Calculated properties

crystal, case, functional, remark, net Al growth per cycle (200 °C) [atoms/nm²], net Ni growth per cycle (200 °C) [atoms/nm²], net Al growth per cycle (300 °C) [atoms/nm²], net Ni growth per cycle (300 °C) [atoms/nm²]
"thermal ALD, film: NiAl, starting surface: NiAl(110), mixed Al/Ni termination, pulse sequence: NiCl₂, AlCl₃, H₂", "doses: 10 Pa for 2 s then 100 Pa for 10 s then 100 Pa for 10 s, with 5 s purges", a mean-field microkinetic model on RPBE//rev-vdW-DF2 (worse than guessing on published processes), "this model missed its lab check; growth from the precursor alone may be false; self-limited growth, off the film's composition", 0.00, 4.1, 0.00, 3.1